Simulation summary

When ScTh3Sb5 (P6_3/mcm) is calculated with r2SCAN+rVV10, the mass density is 9.12 g/cc, the formation energy with respect to competing phases is 61 meV per atom, the cohesive energy of the solid is 5.20 eV/atom and the electronic DOS g(E_F) is 0.73 per eV per atom.
When ScYbS2 (R-3m) is calculated with r2SCAN, the theoretical electronic band gap is 0.00 eV.
We ran r2SCAN+U on Cr2FeLiO8 (C2/m) and found that its E_form is -1.77 eV/atom.
When CuRb2P (Cmcm) is calculated with r2SCAN+rVV10, the mass density is 3.88 g/cc, the formation energy with respect to competing phases is -29 meV per atom and the cohesive energy of the solid is 2.73 eV/atom.
We ran HSE06 on MgCuI3 (R-3m) and found that its theoretical electronic band gap is 3.08 eV.
When KUO3 (Pm-3m) is calculated with r2SCAN, the mass density is 6.77 g/cc, the formation energy with respect to competing phases is -71 meV per atom and the cohesive energy of the solid is 6.17 eV/atom.
When Bi2FeSe4 (C2/m) is calculated with r2SCAN, the theoretical smallest direct gap is 0.80 eV.
When Mn4Ba2GeP3 (P4/mmm) is calculated with r2SCAN, the site magnetic moment (max.) is 3.67 μ_B, the volume magnetization μ_0M is 0.00 T, the Fermi-level spin polarization magnitude is 0.0 % and the energy by which FM order is favored over the best competing order is -363 meV per magnetic atom.